## SrAg2Se2 (P-3m1, #164)
r²SCAN + spin-orbit coupling results
remark: The undoped crystal's own electrons and holes change the coefficient by 10 μV/K or more up to 10¹⁸ per cm³ at 900 K, and the second set's often at heavier doping and lower temperature too. Those values hang on the gap, and on giving electrons and holes the same relaxation time. r2SCAN usually makes a gap too narrow. HSE06 gives these bands a gap of 1.39 eV
undoped thermopower S at 600 K with relaxation time inversely proportional to the DOS: -792 μV K⁻¹
undoped thermopower S at 900 K with relaxation time inversely proportional to the DOS: -526 μV K⁻¹